Computed values

* Co2OF2 (space group I4/mmm): PBE+U net magnetization 0.00 μB/atom
* GeSi4C5 (space group Imm2): DFT (r2SCAN) calculated band gap 1.69 eV
* CoAl3 (space group P4/mmm), +1.6% biaxial strain in the (001) plane: r2SCAN+rVV10 electronic DOS in a window of about ±0.2 eV centered on the Fermi energy 0.436 states/eV per atom, avg. Fermi velocity v_F 5.825 10⁵ m/s, E(ε) − E(0) 5.075 meV atom⁻¹, mean in-plane stress σ_∥ (positive = tensile) 3.614 GPa
* Tl2InSbS4 (space group P-42c): DFT (r2SCAN) (remark: doubtful: it includes the strain energy of another functional's geometry) formation energy per atom -0.32 eV per atom
* CuNi4AlSe8 (space group F-43m): MS2 (remark: doubtful: it includes the strain energy of another functional's geometry) formation energy per atom -0.34 eV per atom
* LuPb2AsS6 (space group P4/mmm): DFT (PBE) volume per atom 25.3 Å³/atom
* InGa3As4 (space group P-43m), +1.2% biaxial strain in the (001) plane: DFT (PBEsol) volume per atom 24.3 Å³/atom
* Co3Cu2 (space group P3m1), +2% biaxial strain in the (0001) plane: DFT (PBEsol) electronic DOS in a window of about ±0.2 eV centered on the Fermi energy 0.863 states/eV per atom, degree of spin polarisation around E_F -60.26 %, highest spin moment of any atom 1.644 Bohr magnetons
* cubic titanium monoxide: revPBE (remark: doubtful: it includes the strain energy of another functional's geometry) energy difference ΔE with respect to the C2/m phase 259.5 meV atom⁻¹
* In3GaN4 (space group C2/m), +0.8% biaxial strain in the (001) plane: DFT (PBEsol) longest Ga bond length in the first coordination shell 2.311 Å, relative change in the (001) interplanar spacing -0.559 %
* PtNiGeSi (space group Pm): MACE-MPA-0 (machine-learned potential) (remark: without LO-TO splitting) maximum zone-center phonon frequency (no LO-TO splitting) 361 cm-1
* lithium tungstate (Li2WO4) (space group Fd-3m), +2.4% biaxial strain in the (001) plane: optB88-vdW E(ε) − E(0) 3.823 meV atom⁻¹, mean in-plane stress σ_∥ (positive = tensile) 2.199 GPa